Computed values

According to r2SCAN+rVV10, an isolated slab with 8 metal-atom layers built from bulk P42/nmc Hf0.5Zr0.5O2 in the (100) orientation (indexed on a 3.6 × 3.6 × 5.2 Å cell, Hf and Zr in alternate planes, with 1 × (O replaced by NH) on each face per 37 Å² cell) (remark: not checked against measurements; the film left that phase as it relaxed, and what it became depends on the search) has a mean bond length in cation layer 1 (counted from the surface, mean of both faces) of 2.118 Å, a mean bond length in cation layer 2 (counted from the surface, mean of both faces) of 2.140 Å, a mean bond length in cation layer 3 (counted from the surface, mean of both faces) of 2.116 Å and a mean bond length in cation layer 4 (counted from the surface, mean of both faces) of 2.123 Å.
At the r2SCAN+rVV10 level, a Pca2_1 ZrO2 (111) slab in vacuum (5 cation layers) (polar axis c, with 6 H2O taken up on each face per 46 Å² cell) (remark: not checked against measurements) shows a mean bond length in cation layer 1 (counted from the polarization's positive face) of 2.135 Å, a mean bond length in cation layer 2 (counted from the polarization's positive face) of 2.138 Å, a mean bond length in cation layer 3 (counted from the polarization's positive face) of 2.138 Å, a mean bond length in cation layer 4 (counted from the polarization's positive face) of 2.137 Å and a mean bond length in cation layer 5 (counted from the polarization's positive face) of 2.143 Å.
According to r2SCAN+rVV10, a free-standing (-101) film of 8 cation layers cut from monoclinic (P21/c) HfO2 (with 3 NH3 taken up on each face per 35 Å² cell) (remark: not checked against measurements; some molecules are loosely bound and turn easily; sensitive to the arrangement of H) has a mean bond length in cation layer 1 (counted from the face with the higher vacuum level) of 2.127 Å, a mean bond length in cation layer 2 (counted from the face with the higher vacuum level) of 2.125 Å, a mean bond length in cation layer 3 (counted from the face with the higher vacuum level) of 2.126 Å, a mean bond length in cation layer 4 (counted from the face with the higher vacuum level) of 2.125 Å, a mean bond length in cation layer 5 (counted from the face with the higher vacuum level) of 2.125 Å and a mean bond length in cation layer 6 (counted from the face with the higher vacuum level) of 2.126 Å.